Simulation summary

Crystal; Space group; Theory; Formation energy [eV per atom]
MgZr4N6; C2/m; DFT-PBEsol; -1.59
WMn3B4; P21/m; DFT-r2SCAN; -0.43
Cu2Ti3Nb2O12; C2; DFT-HSE06; -2.59
indium aluminum antimonide (In2AlSb3); I-4m2, tetragonal; r²SCAN+rVV10; -0.21
GaMg2N4Sb; Pmn21, orthorhombic; DFT-r2SCAN; -0.56
Ge2Nb4O11S; Pc, monoclinic; r²SCANh; -2.37
platinum gallium oxide (PtGa2O5); C2/c, monoclinic; DFT-HSE06; -1.39
nickel beryllium silicide (Ni2Be3Si); P31m, trigonal; DFT-r2SCAN; -0.34